DFT results

We ran DFT-r2SCAN on NiCrS2 (P-3m1, trigonal) and found that its ρ is 5.00 g cm⁻³, its energy relative to the most stable decomposition products is 65 meV atom⁻¹, its crystal binding energy relative to isolated atoms is 4.24 eV per atom and its density of states at the Fermi energy is 0.30 per eV per atom.
When Na3Al7P8 (P3m1, trigonal) is calculated with r2SCAN+rVV10, the ρ is 2.21 g cm⁻³ and the crystal binding energy relative to isolated atoms is 3.85 eV per atom.
We ran DFT-r2SCAN on Na2GeO2Te (Cc) and found that its ρ is 3.65 g cm⁻³, its energy relative to the most stable decomposition products is 68 meV atom⁻¹ and its crystal binding energy relative to isolated atoms is 3.78 eV per atom.
When BPO4 (Pc) is calculated with DFT-r2SCAN, the ρ is 2.82 g cm⁻³, the energy relative to the most stable decomposition products is 7 meV atom⁻¹ and the crystal binding energy relative to isolated atoms is 5.96 eV per atom. Measurements on BPO4 (tetragonal, I-4) find a density of 2.807 g/cm³ (X-ray density, hydrothermally grown).
When LiBO2 (P41212) is calculated with DFT-r2SCAN, the ρ is 2.85 g cm⁻³, the energy relative to the most stable decomposition products is 19 meV atom⁻¹ and the crystal binding energy relative to isolated atoms is 5.91 eV per atom. When LiBO2 (P21/c) is measured, the density is 2.223 g/cm³ (298 K).
We ran DFT-r2SCAN on Pd2InBi2 (I4/mmm) and found that its ρ is 11.14 g cm⁻³, its energy relative to the most stable decomposition products is 18 meV atom⁻¹, its crystal binding energy relative to isolated atoms is 3.37 eV per atom and its density of states at the Fermi energy is 0.27 per eV per atom.
We ran DFT-PBE on LiUCoIr5 (P4/mmm, tetragonal) and found that its ρ is 18.00 g cm⁻³, its energy relative to the most stable decomposition products is 67 meV atom⁻¹, its crystal binding energy relative to isolated atoms is 6.52 eV per atom and its density of states at the Fermi energy is 0.93 per eV per atom.
When KCa2InBr6 (Amm2) is calculated with r2SCAN+rVV10, the ρ is 3.76 g cm⁻³, the energy relative to the most stable decomposition products is 1 meV atom⁻¹ and the crystal binding energy relative to isolated atoms is 3.63 eV per atom.
When SrCa2TeO6 (P2_1, monoclinic) is calculated with DFT-r2SCAN, the ρ is 4.82 g cm⁻³ and the crystal binding energy relative to isolated atoms is 5.14 eV per atom.
When LiH3F4 (Cmc2_1, orthorhombic) is calculated with DFT-r2SCAN, the ρ is 1.24 g cm⁻³ and the crystal binding energy relative to isolated atoms is 3.54 eV per atom.
When rock-salt barium monotelluride (Fm-3m, cubic) is calculated with DFT-r2SCAN, the ρ is 4.99 g cm⁻³ and the crystal binding energy relative to isolated atoms is 4.27 eV per atom. Experiment gives it a density of 5.13 g/cm³ (298 K) and a cohesive energy of 707 kJ/mol, or 3.66 eV per atom (heats of formation).
We ran DFT-PBE on TaAl2B6 (P6/mmm, hexagonal) (spin polarisation off) and found that its ρ is 6.27 g cm⁻³, its crystal binding energy relative to isolated atoms is 6.08 eV per atom and its density of states at the Fermi energy is 0.14 per eV per atom.